First-principles data

DFT (r2SCAN) gives YScAgAu (No. 216) an electrons per atom (filled shells, Y 4d) of 2.3, a band centre from the Fermi level (filled shells, Y 4d) of -2.41 eV, an electrons per atom (filled shells, Sc 3d) of 1.8, a band centre from the Fermi level (filled shells, Sc 3d) of -1.90 eV, an electrons per atom (filled shells, Ag 4d) of 9.7 and a band centre from the Fermi level (filled shells, Ag 4d) of -5.35 eV.